We ran an estimate of the branch point (r2SCAN+rVV10) on orthorhombic Sr2Cd2SbAsF2 (Pmma, No. 51) and found that its charge neutrality level above the VBM is -0.30 eV. We ran an estimate of the branch point (r2SCAN+rVV10) on monoclinic Cd3Te2Se (Cc, No. 9) and found that its charge neutrality level above the VBM is 0.97 eV. When orthorhombic Mg2ZnSeS2 (Cmc2_1, No. 36) is calculated with an estimate of the branch point (r2SCAN), the charge neutrality level above the VBM is 2.03 eV. When monoclinic PbZn8Sn3O16 (P2, No. 3) is calculated with an estimate of the branch point (r2SCAN), the charge neutrality level above the VBM is 2.69 eV. When tetragonal AlTe2Br4 (I4/mmm, No. 139) is calculated with an estimate of the branch point (r2SCAN+rVV10), the charge neutrality level above the VBM is 1.58 eV. When orthorhombic ZnIn2SnN4 (Pmn2_1, No. 31) is calculated with an estimate of the branch point (r2SCAN), the charge neutrality level above the VBM is 1.32 eV. We ran an estimate of the branch point (r2SCAN) on monoclinic CdIn3GeN5 (P2_1, No. 4) and found that its charge neutrality level above the VBM is 1.48 eV. When greenockite (CdS) is calculated with an estimate of the branch point (r2SCAN+rVV10), the charge neutrality level above the VBM is 1.46 eV. When trigonal TlInTeO6 (P321, No. 150) is calculated with an estimate of the branch point (r2SCAN), the charge neutrality level above the VBM is 2.65 eV.